Mo₂Ta₂Se₅Te₃ (space group P3m1, trigonal); N12-SX; maximum atom-resolved spin moment 0.273 μ_B
CoSr₂BaSi₂O₈ (space group P3̄m1, trigonal); rigid-ion Morse (force field) (remark: without LO-TO splitting); highest optical phonon frequency at Γ 932 cm^-1
In₅N₂As₂Sb (space group R3m, rhombohedral); PET-OMAD-S (machine-learned potential); Voigt–Reuss–Hill shear modulus 21.31 GPa; VRH Young's modulus 57.53 GPa; stiffness matrix element C11 90.72 GPa; stiffness matrix element C12 48.32 GPa; stiffness matrix element C13 43.82 GPa; stiffness matrix element C33 126.9 GPa
MgSe (space group R3m); PET-MAD-S 1.6+D3(BJ) (machine-learned potential); volume 25.9 Å^3/atom
AlTi₂W (space group P4₂/mmc, tetragonal), using the WMo₂Al cell parameters; PBEsol+DMFT; calculated bandgap energy 0.00 eV
MgC₂ (space group P4₂/mnm, tetragonal), +1% (001) biaxial strain, out-of-plane dimension fixed; r²SCAN; strain energy per atom 1.943 meV atom⁻¹; average in-plane stress (σ_xx + σ_yy)/2 (tensile > 0) 2.376 GPa
GaAl2PAs2 (space group Imm2); r²SCAN; highest Γ-point phonon frequency of the simulation cell 428.9 cm^-1
SnCdPb₂Se₄ (space group R3̄m, rhombohedral); BEEF-vdW; directionally averaged hole effective mass (harmonic mean) 0.295 m_0
Ti₂ScN₃ (space group P3̄m1, trigonal); HISS+SOC; N(E) within ~0.2 eV of E_F 0.226 states/eV per atom
r-BN; GFN1-xTB (tight binding); lowest ω_opt(Γ) (< 0 if imaginary) 635.3 cm^-1
Ba₂P₂O₇ (space group C2/m, monoclinic), using the Sr₂P₂O₇ cell parameters; AM05; calculated bandgap energy 4.90 eV
Zn₂CdSe₂Te (space group P3m1, trigonal); HSE06; calculated min. direct gap 0.751 eV
Sn₂YMg (space group P4/mmm, tetragonal), +1.5% shear deformation between [001] and [110]; r²SCAN; N(E) within ~0.2 eV of E_F 0.434 states/eV per atom; average Fermi velocity 7.472 10⁵ m/s; strain energy per atom 0.446 meV atom⁻¹; shearing stress 0.399 GPa
Cu₄Cd (space group I4/m, tetragonal); SCAN+rVV10 (remark: doubtful: it includes the strain energy of another functional's geometry); formation energy 0.06 eV/atom
NiCr₂ (space group Fmmm, orthorhombic); r²SCAN+rVV10; volume 10.9 Å^3/atom
Ni₃ZnSr₂Si₄N₂ (space group C222, orthorhombic); r²SCAN; formation energy -0.73 eV/atom
In₄TeSe₂S (space group Cm, monoclinic); r²SCAN+D3(BJ); mean nearest-neighbour (NN) distance of indium for a coordination number of 4 2.696 Å
Cu₂Rb₂SSe (space group Amm2, orthorhombic); MACE-MPA-0+D3(BJ) (machine-learned potential); volume 30.4 Å^3/atom
B₇AlN₈ (space group P3m1, trigonal); SCAN0; calculated bandgap energy 5.66 eV
Cu2Sb-type AlMnGe (space group P4/nmm, tetragonal), (110) plane strained biaxially by +2%; HSE12 (remark: doubtful); strain energy per atom 6.301 meV atom⁻¹; average in-plane stress (σ_xx + σ_yy)/2 (tensile > 0) 1.559 GPa
AlIn₃As₃Sb (space group R3m, rhombohedral); AM05; formation energy -0.18 eV/atom
HfCuPd3Zn (space group R3m); HSE03+SOC; calculated bandgap energy 0.00 eV
CuSrCl₄ (space group I4/mcm, tetragonal); HSE06 (remark: not the ground state); K_0 36 GPa
Ag5Al (space group P4/mmm), at 1.5 GPa; r²SCAN (remark: without LO-TO splitting); highest optical phonon frequency at Γ 251 cm^-1
Sr3VAsO8 (space group R3m); r²SCAN+D3(BJ)-ATM; volume 13.8 Å^3/atom
Al₂Hf₃B₄ (space group R32, rhombohedral), uniaxially strained by -0.8% along [11̄00]; r²SCAN; N(E) within ~0.2 eV of E_F 0.126 states/eV per atom; strain energy per atom 0.725 meV atom⁻¹; σ (uniaxial, tension positive) -2.384 GPa
Ca₄Si₂Se₇S (space group Pm, monoclinic), (100) plane strained biaxially by -0.8%; PBEsol; lowest ω_opt(Γ) (< 0 if imaginary) 46.42 cm^-1; average high-frequency dielectric constant 6.358; static refractive index n(0) averaged over directions 2.522
Sn₂CrTiO₈ (space group Immm, orthorhombic); r²SCAN; volume 11.0 Å^3/atom
AgScSSe (space group R3m, rhombohedral); GAM; calculated min. direct gap 1.753 eV
10H-SiC (space group P3m1, trigonal), (101̄0) plane strained biaxially by +0.5%; HSE06; calculated min. direct gap 4.107 eV [experiment: unstrained SiC (3C, F-43m): smallest direct gap 6.0 eV (298 K)]
PdLaSb (space group F4̄3m, cubic); LDA (remark: without LO-TO splitting); highest optical phonon frequency at Γ 153 cm^-1
YLaSeP (space group R3m, rhombohedral); PET-MAD-S 1.6 (machine-learned potential); stiffness matrix element C44 55.02 GPa; ν_H 0.265; longitudinal sound velocity v_l (polycrystalline) 4.767 km s⁻¹; aggregate shear-wave velocity V_S 2.694 km s⁻¹; elastic-constant Debye temperature T_D 301.9 K